Calculated properties

triclinic O₉V₅ in P-1, #2 by r²SCANh (remark: the magnetic order is undecided) => net magnetic moment 0.00 μB/atom